Simulation summary

At the r2SCAN+U shifted to the HSE06 gap level, Pb2MnWO6 in Fm-3m shows a direct absorption coefficient at 589 nm of 0.00 per μm and a η_max of an ideal 0.5 μm thick solar cell (direct transitions only) of 6.8 %. At the r2SCAN level, Mn2CuAl in P4mm, no. 99 shows a Drude plasma frequency of 4.07 eV, a v_F,rms of 4.63 ×10⁵ m/s, a ρ_0λ product of 15.1 ×10⁻¹⁶ Ω m², a lowest plasma frequency ω_p of 3.47 eV, a maximum plasma frequency of 4.34 eV and a ρλ along the most favorable axis of 14.6 ×10⁻¹⁶ Ω m². At the r2SCAN level, Fe15Si in Pm-3m, no. 221 shows an absorption cross section per particle volume (C_abs/V) for a small sphere immersed in water, 400 to 700 nm of 15 μm²/μm³ and an absorption cross section per particle volume (C_abs/V) for a small sphere immersed in water, 700 to 1350 nm of 5.6 μm²/μm³. According to r2SCAN+U, Y2MgCoO6 in P21/c has a bulk modulus B of 180 GPa.